With DFT-HSE06, we obtain for Pt₄CaGe₂(0 0 1) [P4₂/mnm, No. 136] (t_film = 5.9 Å) a DOS near EF (about ±0.2 eV) of 0.272 states/eV per atom.
With DFT-PBEsol, we obtain for Fe₈Mn(1 1 0) [I4/mmm, No. 139] (t_film = 11.8 Å) a DOS near EF (about ±0.2 eV) of 1.142 states/eV per atom, a spin polarization ratio near the Fermi energy of 28.28 % and a largest on-site spin moment of 2.416 μB.
With DFT-r2SCAN, we obtain for MnCrVTi(1 1 0) [F-43m, No. 216] (t_film = 6.2 Å) (remark: doubtful) a DOS near EF (about ±0.2 eV) of 1.001 states/eV per atom, a spin polarization ratio near the Fermi energy of -33.09 % and a largest on-site spin moment of 3.044 μB.
Calculations on AuAg2 [Immm] with PBEsol+D3 yield a DOS near EF (about ±0.2 eV) of 0.265 states/eV per atom and an average Fermi velocity of 11.79 10⁵ m/s.
With DFT-PBEsol, we obtain for SnNbTa(1 0 0) [I4mm, No. 107] (t_film = 3.5 Å) (remark: doubtful) a DOS near EF (about ±0.2 eV) of 0.883 states/eV per atom.
Calculations on Al₂CuNi(1 1 0) [Fm-3m, No. 225] (t_film = 6.2 Å) with DFT (LDA) (remark: doubtful) yield a DOS near EF (about ±0.2 eV) of 0.435 states/eV per atom.
Calculations on Sn₄InCu₂Au [P-3m1, No. 164] with DFT-PBEsol yield a DOS near EF (about ±0.2 eV) of 0.436 states/eV per atom, a Hill shear modulus of 22.13 GPa, a polycrystalline Young's modulus (Hill) of 60.45 GPa, a C11 of 101.9 GPa, a C12 of 63.60 GPa and a C13 of 58.86 GPa.
With optB88-vdW, we obtain for Cu₂Hf(11-20) [P6/mmm, No. 191] (t_film = 6.3 Å) a DOS near EF (about ±0.2 eV) of 1.044 states/eV per atom.